Calculated properties

[HSE06 on r²SCAN geometries] Ga2O3 with an amorphous structure, Ga atom (bonded to 4 O; 2.84 Å from the defect) at an O vacancy holding one H (charge -1; as H on metal; the missing O was bonded to 3 Ga; nearest metals Ga at 1.1 Å, Ga at 1.6 Å, Ga at 2.5 Å, Ga at 3.1 Å and Ga at 3.4 Å) (remark: such values missed their lab check; a learned potential made the glass; metals trap two of the electrons, and in HSE06 such forms are almost never as stable as charge +1): quadrupole coupling C_Q of ⁷¹Ga = -20.5 MHz